Simulation summary

anatase (TiO2), substitutional Mg on the Ti site adjacent to substitutional Y on the Ti site, energetically preferred configuration in each charge state
functional: DFT-HSE06
remark: an unsure charge correction; not checked against measurements
change in charged-state formation energy at EF = VBM, q = -1, hydrostatic ΔV/V = +1.5%: -407 meV
E_form(ε_biax = +2%) − E_form(ε_biax = 0), (001) plane, q = -1, EF = EV: -420 meV
formation enthalpy change of the defect in charge state -1 with uniaxial loading along [100] to +1% strain, preferred orientation, Fermi energy at the valence-band edge: -77 meV